Simulation summary

KLaGe₂O₆ (#44) was studied in r2SCAN+D3(BJ), where its CBM effective mass equals 0.21 m₀.
Within TM, NaBaAgGeSe₄ (#82) (remark: doubtful) is found to have a CBM effective mass of 0.23 m₀.
Within DFT-r2SCAN, LaSbO₃ (#160) is found to have a CBM effective mass of 0.77 m₀.
CaAg₂Te₂ (#164) was studied in DFT (LDA), where its CBM effective mass equals 0.11 m₀.
Within DFT-PBEsol, Na₆In₂As₃P (#8) is found to have a CBM effective mass of 0.07 m₀.
NaCl₂F (#123) was studied in TASK, where its CBM effective mass equals 0.70 m₀.
Within PBEsol+D3(BJ), RbNa2CuS2 (I4/mmm) is found to have a CBM effective mass of 0.37 m₀.
Within DFT-PBEsol, YAgS₂ (#5) is found to have a CBM effective mass of 0.46 m₀.
Within vdW-DF, NiNb₂O₆ (#12) (remark: doubtful) is found to have a CBM effective mass of 4.63 m₀.
Within r2SCAN+D3(BJ)-ATM, Y₂AlGaW₂O₁₂ (#147) is found to have a CBM effective mass of 1.13 m₀.
K₂NaLiTe₂ (#115) was studied in mTASK (remark: doubtful), where its CBM effective mass equals 0.69 m₀.
Ba2AgAs (R3m) was studied in DFT-r2SCAN, where its CBM effective mass equals 0.41 m₀.
Cd₆TiO₈ (#225) was studied in MS0, where its CBM effective mass equals 0.21 m₀.
InAlB₂P₄ (#25) was studied in AK13, where its CBM effective mass equals 0.48 m₀.
CdSnGeZnO₄ (#6) was studied in SCAN+rVV10 (remark: doubtful), where its CBM effective mass equals 0.56 m₀.
BeCdSi₂As₄ (#82) was studied in mBJ, where its CBM effective mass equals 0.29 m₀.
Al₂SnTe (#122) was studied in DFT-PBEsol (remark: doubtful), where its CBM effective mass equals 0.17 m₀.
Within r2SCAN+D3(BJ), Ga₂Al₂Te₅Se (#8) (remark: doubtful) is found to have a CBM effective mass of 0.43 m₀.
Within DFT-PBEsol, CsCa₄P₂As (#123) is found to have a CBM effective mass of 0.44 m₀.
Li₂SrI₄ (#12) was studied in DFT-PBEsol (remark: doubtful), where its CBM effective mass equals 0.64 m₀.
Cs₃Au₂I (#123) was studied in DFT-PBEsol, where its CBM effective mass equals 0.34 m₀.
Rb2SrCdCl6 (Fm-3m) was studied in optB88-vdW, where its CBM effective mass equals 0.39 m₀.
Rb2ZnO2 (I4/mmm) was studied in DFT-PBEsol, where its CBM effective mass equals 0.53 m₀.
Within HISS+SOC, K₂ZnPbO₄ (#10) is found to have a CBM effective mass of 0.38 m₀.